Calculated properties

* orthorhombic Zr2Pd2Au(001) surface (Cmcm, No. 63), 9.7 Å slab: r²SCAN workfunction 4.0 eV
* orthorhombic InGaAl3Sb5 (Imm2, No. 44), neutral In antisite on the Al site (In_{Al}) (site 3 of 3), 50-atom simulation cell: r²SCAN average outward displacement of the defect's nearest neighbors 0.128 Å, maximum displacement of a host atom from its unrelaxed position 0.134 Å
* cubic NbRuCo4 (F-43m, No. 216), Ta replacing Nb (Ta_{Nb}), 1 in every 4 substituted: MGGAC DOS near EF (about ±0.4 eV) 0.935 states/eV per atom, near-EF spin polarization -48.37 %, cell spin magnetic moment 29.94 μ_B, highest spin magnetic moment among all atomic sites 1.852 μ_B
* trigonal Fe7Ni2(0001) surface (P-3m1, No. 164), 14.6 Å slab: GGA-PBEsol magnetization M 2.2 μB per atom
* Sc5Ga2Sn (Fmmm): r²SCAN DOS near EF (about ±0.4 eV) 0.941 states/eV per atom
* hexagonal Sc2Ni3Si(10-10) surface (P63/mmc, No. 194), 8.6 Å slab: HSE DOS near EF (about ±0.2 eV) 0.510 states/eV per atom
* tetragonal LiAgHgBr4 (I-4, No. 82): LDA harmonic mean of the directional hole effective masses 0.617 m0, enthalpy of mixing ΔH_mix from the I-4 end members Li2HgBr4 and Ag2HgBr4 0.182 meV atom⁻¹
* tetragonal CaSc4Ni5(110) surface (P4/mmm, No. 123), 6.7 Å slab: HSE (remark: doubtful: it includes the strain energy of another functional's geometry) E_surf 1.2 J/m^2